At the ωB97M-V/SMD//B3LYP-D4 level, the Si–N bond-breaking reaction of Si(NH2)2(OH)-NHSiH3 (a cluster representing silicon nitride) with F⁻ and NH4⁺ in water (3 further explicit waters, etchant at 1 mol/L, its parts already together, associative path) (remark: this method missed its lab check) shows an Eel(INT3, adduct) − Eel(separated reactants) of -63.3 kJ/mol, a TS4 electronic energy for the H-transfer step referenced to the reactants at infinite separation of -16.0 kJ/mol, a ΔE_elec of adduct IM4 relative to the isolated reactants of -43.2 kJ/mol, a ΔE_elec of TS5 (Si-N bond rupture) relative to infinitely separated reactants of -33.3 kJ/mol and an electronic energy of the exit-channel complex relative to the separated-reactant asymptote of -104.2 kJ/mol.
According to harmonic transition-state theory on RPBE//rev-vdW-DF2, the reaction Al(CH3)3* → Al(CH3)2* + CH3* on Al/Ni-terminated NiAl(110) precovered with 5.3 CH3 per nm² (0.94 nm² cell) (remark: the saddle has no imaginary mode on a rigid slab; may be too fast, as any rise to the separated fragments isn't counted) has a log10(reaction probability per collision from the gas) at 300 °C, site blocking by the layer ignored of -11.8.
At the ωB97M-V//PBE0-D3(BJ) level, the gas-phase reaction TaF4(NiPr2) → TaF4 + NiPr2 (remark: not checked against measurements) shows a bond dissociation enthalpy (BDE) at 298 K of 355.1 kJ/mol, a reaction free energy at 298 K and 1 bar of 297 kJ/mol, a reaction free energy at 500 K and 1 bar of 255 kJ/mol and a reaction free energy at 700 K and 1 bar of 214 kJ/mol.
According to scalar-relativistic r²SCAN, an isolated pair of neutral Rb and Cd atoms (lowest electronic state found, spin-unrestricted) has a ⟨S²⟩ at 3.5 Å of 0.76.
At the ωB97M-V/SMD//B3LYP-D4 with no outer waters level, the aqueous conversion of [Ti(H2O)7]⁴⁺ (capped trigonal prismatic, singlet) to [Ti(H2O)8]⁴⁺ (square antiprismatic, singlet) (balanced by liquid water) (remark: not checked against measurements) shows a ΔG° at 25 °C of 6.8 kJ/mol.
According to r²SCAN-D4//ωB97X-D3(BJ), the gas-phase ion-pair formation e⁻ + TiF4(NCMe) → TiF4⁻ + MeCN⁺ + e⁻ (NCMe: acetonitrile) (remark: not checked against measurements) has a thermochemical threshold Eth(0 K) of 11.06 eV.
At the rev-vdW-DF2 level, the reaction Ru(chd)(CO)3* → Ru(chd)(CO)2* + CO* on Ru(0001) precovered with 3.8 NH per nm² (1.59 nm² cell, chd: 1,3-cyclohexadiene) (remark: this method missed its lab check on clean surfaces' barriers) shows an Ea from the adsorbed reactant of 0.07 eV, a transition-state energy relative to the gas-phase reactant of -3.17 eV and a change in transition-state energy from the clean surface, with both energies relative to the gas of 0.36 eV.
At the rev-vdW-DF2//r²SCAN+rVV10 level, adsorption structure of WOCl4 on bare, non-hydroxylated α-Al2O3(0001) (coverage 0.73 per nm², intact) (remark: not checked against measurements; partly dissociated, with a bond stretched by over 18%; at best metastable, as a reacted form is lower in r2SCAN+rVV10; a bond of the surface opens) shows an electronic adsorption energy ΔE_ads, exothermic negative of -2.78 eV.
According to HSE06 ΔSCF on r²SCAN+rVV10 geometries, an O atom (in C2H7HfO3; bonded to C and Hf; accepting an H bond from O; one of 2 alike) of the adsorbed product of the step O-Hf(OMe)3* + H2O → O-Hf(OH)(OMe)2* + MeOH (earlier: Hf(OMe)4 monomer binds at O-H and loses OMe as MeOH) on (101) face of alpha-cristobalite SiO2 carrying 4.9 hydroxyls per square nanometre as single silanols (coverage 0.61 per nm²) (remark: its lab check passed, but had no case like this; the product may have lower forms) has an O 1s binding energy (referenced to the vacuum level of the adsorbate-free surface, calibrated to one measured line) of 537.16 eV and a ΔEB(O 1s) relative to the substrate line of -0.79 eV.
At the HSE06-D3//r²SCAN+rVV10 level, Al(NMe2)3 adsorbed on Si0.5Ge0.5(100)-(2×1), with one H on each dimer atom (coverage 0.82 per nm², reacted: 1 of its N on 1 Si, its Al on 1 Ge, inserted into a surface bond, and in the surface 1 Ge-Si bond opened) (remark: not checked against measurements; one random arrangement of the alloy; counts from the monomer, though the vapour can be largely dimers; other products may be lower) shows a reactive chemisorption energy, gas-phase reference (negative = exothermic) of -1.13 eV.
According to transition-state theory on optB88-vdW//r²SCAN+rVV10, the reaction Mo(CO)6 → Mo(CO)5* + CO at a full inhibitor layer of 1,2,4-triazole (bound by triazole + NH2* → C2H2N3* + NH3; 3.4 per nm²), less one molecule per cell, on amorphous Si3N4, surface groups: 4.3 NH2/nm² + 4.3 NH/nm² (1.16 nm² cell, gas at 10 Pa) (remark: not checked against measurements; its edge-sharing tetrahedra may be unusually reactive; one patch of a glass that a learned potential made; the slab has a lower form; with estimated vibrations) has a log10 of the net rate per site in s⁻¹ at 150 °C, ignoring competing reactions of -9.4, a log10 of the net rate per site in s⁻¹ at 250 °C, ignoring competing reactions of -7.6 and a log10 of the net rate per site in s⁻¹ at 350 °C, ignoring competing reactions of -6.4.
According to r2SCAN, carbon replacing oxygen adjacent to hydrogen at an interstitial site (C_O–H_i) in baddeleyite (zirconia) (in its lowest form at each charge) (remark: not checked against measurements) has a relaxation volume (charge state -1, electron reservoir at the VBM) of 8.8 Å^3, a charge-state -1 relaxation volume, Fermi level pinned to the conduction band edge of 8.6 Å^3, a sensitivity of the defect formation energy to biaxial tensile strain in the (001) plane, charge state -1, electron chemical potential at the VBM of -118 meV/% and a strain derivative of the defect formation energy under uniaxial tension along [100], charge state -1, Fermi level at the VBM of -76 meV/%.
According to HSE06 (partly with r²SCAN force constants) + T-matrix and Boltzmann transport, silicon replacing nitrogen (Si_N) in cubic boron nitride (charge -1, no free-carrier scattering, 1e20 defects/cm³) (remark: the same calculation in r2SCAN missed its lab check on dopants that give free carriers; the defect's scattering is probably a little low) has a phonon thermal conductivity at room temperature with mean free paths limited to 20 nm by boundary scattering of 56.7 W/m-K, a phonon thermal conductivity at room temperature with mean free paths limited to 100 nm by boundary scattering of 143 W/m-K and a phonon thermal conductivity at room temperature with mean free paths limited to 1000 nm by boundary scattering of 304 W/m-K.
At the r²SCAN+rVV10 level, Zr-substituted HfO2 (monoclinic, P21/c) with a Zr cation fraction of 25% (stress-free, one quasi-random Hf24Zr8O64 cell) shows a calculated energy gap (counting any defect levels) of 4.40 eV.
According to RPBE//rev-vdW-DF2, the reaction Co(tmeda)Cl2* → Co(CH3N(CH3)CH2CHN(CH3)CH3)Cl2* + H* on Al/Co-terminated CoAl(110) (tmeda: tetramethylethylenediamine) (remark: may include the slab's own magnetism) has an Ea from the adsorbed reactant of 2.38 eV.
According to PBEsol ΔSCF on r²SCAN+rVV10 geometries, a surface Rh atom (bonded to 9 Rh, and to O of the adsorbate; 0.1 Å above the adsorbate-free surface's top heavy atom) beside the adsorbed product of the step W(CO)5* → W(CO)4* + CO* (earlier: W(CO)6 dissociates at its bond to CO) on Rh(111) (clean surface) (coverage 1.01 per nm²) (remark: its lab check passed, but had no case like this; the product may have lower forms) has a Rh 3d5/2 binding energy (referenced to the Fermi level, calibrated to one measured line) of 306.82 eV and a ΔEB(Rh 3d5/2) relative to the substrate line of -0.40 eV.
At the B3LYP-D4/C-PCM level, the first intermediate in the aqueous cleavage of the Si-O bond of Si(OSiH3)2(OH)-OSiH3 (a cluster model of SiO2) by two HF (3 further explicit waters, etchant at 1 mol/L, its parts already together, associative path; at this point: adduct) shows a Si–O_LG distance (LG: leaving group) of 1.770 angstrom, a new-bond length d(Si–F) of 1.746 angstrom and an angle between the newly bound group and the leaving group at the reaction center of 178 deg.
At the optB88-vdW//rev-vdW-DF2 level, an adlayer of dmap on Ni-terminated δ-Ni2Si(100) (axes b < a < c) (1.57 nm² cell, dmap: 1-dimethylamino-2-propoxide) (remark: not checked against measurements; a forced packing, past saturation) shows an adsorbate formation energy, averaged over the adlayer at 3.8/nm², with respect to CH4(g), H2O(g), NH3(g) and H2(g) of 3.81 eV.
At the transition-state theory on r²SCAN+rVV10 level, tetrakis(dimethylamido)hafnium adsorbed on a full inhibitor layer of pyrrole (bound by pyrrole + OH* → C4H4N* + H2O; 3.3 per nm²) on a-HfO2 with an OH site density of 6.7 sites/nm² (1.19 nm² cell) (remark: not checked against measurements; one patch of a glass that a learned potential made; with estimated vibrations) shows an Arrhenius activation energy for molecular desorption (250 °C) of 0.87 eV, a log10 of the prefactor of molecular desorption in s⁻¹ at 250 °C of 19.1, a lg(k_des/s⁻¹), molecular desorption, T = 150 °C of 8.8, a lg(k_des/s⁻¹), molecular desorption, T = 250 °C of 10.7 and a lg(k_des/s⁻¹), molecular desorption, T = 350 °C of 12.1.
According to HISS, cobalt at an interstitial site (Co_i) in 4H-silicon carbide (space group P63mc) (net spin 1 μB at charge 0 and 0 μB at charge -1) (remark: one charge is never the lowest (negative U)) has a ΔQ in the one-dimensional configuration coordinate diagram (0/-1) of 0.81 amu^½ Å and a maximum displacement of any atom between the q = 0 and q = -1 geometries of 0.05 angstrom.
According to optB88-vdW//r²SCAN+rVV10, HfI4 adsorbed on a full inhibitor layer of acetylacetone (enol) (bound by Hacac → C5H7O2* + ½ H2; 2.7 per nm²), less one molecule per cell, on bare W(110) slab (1.48 nm² cell) (remark: not checked against measurements) has an adsorption energy of the intact molecule, negative when bound of -3.03 eV.
At the r²SCAN+SOC level, LuNi4As2 (space group P42/mnm) (r2SCAN structure) shows a vF (Fermi-surface average) of 2.99 ×10⁵ m/s.
At the PW6B95-D3(BJ)//ωB97X-D3(BJ) level, the product adduct in the gas-phase ligand-exchange reaction of ScCl3 with AlI3 to give ScCl2I and AlClI2 (singlet) (remark: not checked against measurements) shows a relative enthalpy ΔH at 298 K (isolated reactants taken as zero) of -156.8 kJ/mol.
At the scalar-relativistic r²SCAN level, the isolated neutral F–V diatomic system (lowest electronic state found, spin-unrestricted) shows a ⟨S²⟩ at 0.4 Å of 0.00, a ⟨S²⟩ at 0.45 Å of 0.12, a ⟨S²⟩ at 0.5 Å of 0.86, a ⟨S²⟩ at 0.6 Å of 2.00, a ⟨S²⟩ at 0.7 Å of 2.00 and a ⟨S²⟩ at 0.8 Å of 2.00.
At the DD-RSH-CAM level, Na on Al's site in ScAl7N8 (space group Cm) (an ordered alloy, on the 2a site with 4 N neighbours at a mean 1.91 Å) (remark: a lower state may be missing; a charge may not be stable) shows a photoluminescence linewidth at room temperature for recombination of a conduction-band electron with the defect in charge state -1 of 0.61 eV.
According to rev-vdW-DF2, Ta(CH3)3Cl2 adsorbed on the Al-terminated Al3Ta(110) surface (remark: an adsorbed state has a lower form, perhaps behind a barrier) has a ΔZPE_ads of -0.01 eV, a q_Bader(ads) of -0.25 e, an adsorbate-induced work function change, one adsorbate per 1.4 nm² of -0.14 eV and a largest harmonic frequency of the adsorbed species of 3021 cm^-1.
According to r²SCAN+rVV10, one Nb atom on defect-free freestanding single-layer 1H-MoSe2 (at its deepest site) (remark: a lower state that displaces an atom of the sheet isn't counted) has an out-of-plane distance from the center plane of the sheet of 0.39 angstrom, a Bader charge on the Nb atom of 1.36 e, a Hirshfeld magnetic moment of Nb of 0.13 μ_B, a total spin magnetic moment of 1 μ_B, a minimum Nb–Se distance of 2.52 angstrom and a minimum Nb–Mo distance of 2.54 angstrom.
According to ωB97M-V//ωB97X-D3(BJ), gaseous Ir(MeCp)(cod) (name: (1,5-cyclooctadiene)(methylcyclopentadienyl)iridium) (remark: the ion is at best metastable) has a C 2p character of the excess-electron orbital in the relaxed anion of 42 %, an Ir 5d character of the excess-electron orbital in the relaxed anion of 38 %, an Ir 6s character of the excess-electron orbital in the relaxed anion of 6 %, an added-electron orbital character not attributable to occupied free-atom shells (geometry-optimized anion) of 6 % and a root-mean-square (RMS) radius of the orbital occupied by the extra electron in the geometry-optimized anion of 2.2 angstrom.
According to HSE06 on r²SCAN geometries, an O atom (bonded to 2 In and 2 Ga; 3.18 Å from the defect) at an O vacancy holding one H (charge +1; as H on metal; the missing O was bonded to 1 In and 3 Ga; nearest metals Ga at 2.1 Å, Ga at 2.1 Å, In at 2.2 Å, Ga at 2.4 Å and Ga at 3.2 Å) in non-crystalline In-Ga oxide of metal composition In:Ga = 1:2 (remark: such values missed their lab check; a learned potential made the glass) has a C_Q(¹⁷O) of 2.74 MHz.
According to r²SCAN+rVV10, an F atom (bonded to Ti of the surface) of reacted HF (split into F (on Ti) and H (on Ti)) on bare TiN (100) substrate (coverage 0.86 per nm²) (remark: other products may be lower) has a F–Ti bond length to the surface of 1.81 angstrom and a z coordinate relative to the highest non-hydrogen atom of the slab without adsorbate of 2.0 angstrom.
According to r²SCAN + Boltzmann transport, NiSi(010) substrate with the MnP-type structure and a thin melt-quenched SiOCH coating (layer of 50 atoms per nm², mean of 2 samples, 114 Å² surface cell) (remark: this method missed its lab check on pure metals; a learned potential made the layer) has a 1 - p (0 for a specular surface) of 0.847, a resistivity size-effect coefficient per surface, Δρ × t, thick-film limit, average over current directions of 18.37 μΩ cm nm, a surface-scattering contribution to the resistivity–thickness product per surface, thick-film limit, current along [100] of 14.20 μΩ cm nm and a surface-scattering contribution to the resistivity–thickness product per surface, thick-film limit, current along [001] of 22.53 μΩ cm nm.
According to detailed balance with unit sticking on RPBE//rev-vdW-DF2, atomic Br on Mo(110) (remark: the same calculation in rev-vdW-DF2 missed its lab check on binding energies) has a log10 k_des (s⁻¹) at 200 °C of -22.0, a log10 k_des (s⁻¹) at 300 °C of -15.7 and a log10 k_des (s⁻¹) at 400 °C of -11.2.